Q: What does DFT-LDA give for TiTaMoAl (F-43m) (remark: without LO-TO splitting)?
A: The highest zone-center phonon is 332 cm⁻¹.